First-principles data

With DFT (r2SCAN), we obtain for tetragonal YLuNBi (space group P4/nmm, No. 129) a density of states within about 0.4 eV of the Fermi level of 0.091 states/eV per atom and an energy of mixing from Y2NBi and Lu2NBi in the P4/nmm structure of 33.26 meV/atom.
Calculations on an O-on-N substitution (ON) in orthorhombic GaZr₃N (space group Cmcm, No. 63) (1 in every 6 substituted) with DFT (r2SCAN) yield a density of states within about 0.4 eV of the Fermi level of 0.535 states/eV per atom.
Calculations on orthorhombic Sn₄Sb₃Te (space group Cmmm, No. 65) with HSE12s yield a density of states within about 0.4 eV of the Fermi level of 0.418 states/eV per atom.
With r2SCAN+rVV10, we obtain for cubic PtScRa₂O₆ (space group Fm3̄m, No. 225) a density of states within about 0.4 eV of the Fermi level of 0.552 states/eV per atom.
Calculations on an O-on-C substitution (OC) in tetragonal Nb₄TiC₄ (space group I4/m, No. 87) (1 in every 16 substituted) with DFT (r2SCAN) yield a density of states within about 0.4 eV of the Fermi level of 0.417 states/eV per atom.
With DFT-PBEsol, we obtain for a (110)-oriented surface of tetragonal CrWB₂ (space group I4₁md, No. 109) (thickness t = 4.3 Å) a density of states within about 0.4 eV of the Fermi level of 0.580 states/eV per atom.
With DFT (r2SCAN), we obtain for an Ag-on-Cu substitution (AgCu) in hexagonal Al₃Cu₂PdZr₃ (space group P6̄2m, No. 189) (1 in every 12 substituted) a density of states within about 0.4 eV of the Fermi level of 0.506 states/eV per atom.
Calculations on orthorhombic Ti₃TaSi₄ (space group Cmc2₁, No. 36) with DFT (r2SCAN) yield a density of states within about 0.4 eV of the Fermi level of 0.443 states/eV per atom and an energy of mixing from TiSi and TaSi in the Pnma structure of -19.74 meV/atom.
Calculations on Ga substituting for Sn in Rh3BSn (space group I4/mcm) (1 in 6) with DFT-PBEsol yield a density of states within about 0.4 eV of the Fermi level of 0.512 states/eV per atom.
Calculations on a neutral Mg vacancy in Mg2ScZn9 (space group C2/m) (36-atom cell) with r2SCAN+D3(BJ) yield a density of states within about 0.4 eV of the Fermi level of 0.327 states/eV per atom.
Calculations on trigonal SnHfS₂Te₂ (space group P3m1, No. 156) with optB88-vdW yield a density of states within about 0.4 eV of the Fermi level of 0.311 states/eV per atom.
With DFT (r2SCAN), we obtain for rhombohedral ordered Hf₀.₇₅Zr₀.₂₅Co (space group R3̄m, No. 166) a density of states within about 0.4 eV of the Fermi level of 0.469 states/eV per atom, a spin polarisation near the Fermi level of 63.47 % and a largest spin moment on one atom of 1.441 μB.
Calculations on a Ca-on-Mg substitution (CaMg) (10-fold site) in orthorhombic PtYMg₅ (space group Cmcm, No. 63) (1 in every 30 substituted) with DFT (r2SCAN) yield a density of states within about 0.4 eV of the Fermi level of 0.459 states/eV per atom.
With DFT-PBEsol, we obtain for a neutral Sc-on-Zn antisite (site 2 of 3) in Sc6Zn5Si (space group Cmmm) (36-atom cell) a density of states within about 0.4 eV of the Fermi level of 0.858 states/eV per atom.
With HSEsol, we obtain for rhombohedral NbHf₄CN₄ (space group R3m, No. 160) a density of states within about 0.4 eV of the Fermi level of 0.284 states/eV per atom.
Calculations on Cd substituting for Ga (5-fold site) in Ca2AgCu4Ga3 (space group C222) (1 in 9) with DFT-PBEsol yield a density of states within about 0.4 eV of the Fermi level of 0.434 states/eV per atom.
Calculations on a Cd-on-Al substitution (CdAl) in β1-AlCu₃ (space group Fm3̄m, No. 225) (1 in every 8 substituted) with hybrid DFT (HSE06) yield a density of states within about 0.4 eV of the Fermi level of 0.218 states/eV per atom.
With r2SCAN+SOC, we obtain for Ta2RhC (space group R-3m) a density of states within about 0.4 eV of the Fermi level of 0.492 states/eV per atom.
With hybrid DFT (HSE06), we obtain for orthorhombic Rh₃Ir₄ (space group Fmmm, No. 69) a density of states within about 0.4 eV of the Fermi level of 0.780 states/eV per atom.
With SOGGA, we obtain for Cu substituting for Pd in HfZr2Pd (space group P4/mmm) (1 in 8) a density of states within about 0.4 eV of the Fermi level of 0.942 states/eV per atom.
Calculations on trigonal W₃VCN₃ (space group P3m1, No. 156) with r2SCAN+SOC yield a density of states within about 0.4 eV of the Fermi level of 0.393 states/eV per atom.
Calculations on a Bi-on-Nb substitution (BiNb) (site 1 of 2) in trigonal MoWNb₂Se₈ (space group P3m1, No. 156) (1 in every 8 substituted) with optB88-vdW yield a density of states within about 0.4 eV of the Fermi level of 0.341 states/eV per atom.
With DFT-PBEsol, we obtain for orthorhombic Ga₄Zn₃MgBa₂ (space group C222, No. 21) a density of states within about 0.4 eV of the Fermi level of 0.529 states/eV per atom.
Calculations on tetragonal Ir (iridium) (space group I4/mmm, No. 139) with DFT (r2SCAN) yield a density of states within about 0.4 eV of the Fermi level of 0.919 states/eV per atom.
Calculations on a neutral Cr self-interstitial (Crᵢ) in orthorhombic CrInCuS₄ (space group Imma, No. 74) (calculated in a cell of 28 atoms) with DFT-PBEsol yield a density of states within about 0.4 eV of the Fermi level of 0.297 states/eV per atom, a spin polarisation near the Fermi level of 68.04 %, a net spin moment of the cell of 14 μB and a largest spin moment on one atom of 2.629 μB.
Calculations on orthorhombic Pt₇PdW₂Mo₂ (space group Pmm2, No. 25) with mBEEF yield a density of states within about 0.4 eV of the Fermi level of 0.545 states/eV per atom.
With HSE03, we obtain for neutral antisite Ta on the Hf sublattice (TaHf) in trigonal Ta₅HfC₆ (space group P3̄m1, No. 164) (calculated in a cell of 48 atoms) a density of states within about 0.4 eV of the Fermi level of 0.262 states/eV per atom.
With hybrid DFT (HSE06), we obtain for tetragonal GaInAsSb (space group P4mm, No. 99) a density of states within about 0.4 eV of the Fermi level of 0.308 states/eV per atom.
Calculations on a Cd-on-Ta substitution (CdTa) (site 3 of 3) in hexagonal TaSe₂ (tantalum diselenide) (space group P6̄m2, No. 187) (1 in every 12 substituted) with rev-vdW-DF2 yield a density of states within about 0.4 eV of the Fermi level of 0.639 states/eV per atom.
Calculations on neutral O at an interstitial site (Oᵢ) in tetragonal Cr₄W (space group I4/m, No. 87) (calculated in a cell of 25 atoms) with SCAN yield a density of states within about 0.4 eV of the Fermi level of 0.761 states/eV per atom.
Calculations on IrAgCu2Al4 (space group P3m1) with hybrid DFT (HSE06) yield a density of states within about 0.4 eV of the Fermi level of 0.192 states/eV per atom.
Calculations on orthorhombic Sn₃CoFe₂ (space group Cmmm, No. 65) with hybrid DFT (HSE06) yield a density of states within about 0.4 eV of the Fermi level of 0.341 states/eV per atom, a spin polarisation near the Fermi level of -0.61 % and a largest spin moment on one atom of 3.071 μB.